Calculations on an O vacancy with added 2 H (charge +2; 1.1 Å into the amorphous SiO2 from the interface; nearest its centre are H at 1.3 Å, In at 1.4 Å and O at 1.6 Å) in a stack of simulation model 2 of a non-crystalline SiO2 layer over non-crystalline InGaZnO4 with PBEsol on HSE06 geometries (remark: atoms' shifts narrowly missed their lab check; one small model of the interface) yield an initial-state In 3d binding-energy shift caused by the defect (one atom 1.4 Å from the defect's centre) of 1.63 eV, an initial-state O 1s binding-energy shift caused by the defect (one atom 1.6 Å from the defect's centre) of 1.66 eV, an initial-state O 1s binding-energy shift caused by the defect (one atom 2.3 Å from the defect's centre) of 1.11 eV, an initial-state Si 2p binding-energy shift caused by the defect (one atom 2.4 Å from the defect's centre, the lower in value of 2 sorts there) of 1.10 eV, an initial-state Si 2p binding-energy shift caused by the defect (one atom 2.4 Å from the defect's centre, the higher in value of 2 sorts there) of 1.78 eV and an initial-state O 1s binding-energy shift caused by the defect (one atom 2.4 Å from the defect's centre) of 1.24 eV.